Calculated properties

compound, space group, method, result
Sr3Au2Sn2Pb2, Cm, DFT (PBEsol), average distance from Sn to its 3 nearest neighbors 2.855 angstrom; average distance from Pb to its 3 nearest neighbors 2.935 angstrom
BaSnGe, P2/c, r2SCAN meta-GGA, average distance from Sn to its 3 nearest neighbors 2.868 angstrom
Ba4Sn2Bi5, P2/m, r2SCAN meta-GGA, average distance from Sn to its 3 nearest neighbors 3.005 angstrom